DFT results

According to r2SCAN, a two-dimensional (2D) nanosheet of vanadium sulfide (VS₂) (remark: doubtful) has an ionization energy of 6.23 eV.
At the optB88-vdW level, a two-dimensional (2D) nanosheet of WSSe [No. 164] (4L) shows an ionization energy of 5.31 eV.
According to PBE, the (001) surface of barium hafnium oxide (Ba₂HfO₄) [No. 139] (20.3 Å thick film) has an ionization energy of 3.62 eV.
At the HSE06 level, the (112̄0) In₃PAs₂ surface [No. 156] (8.5 Å thick film) shows an ionization energy of 5.41 eV.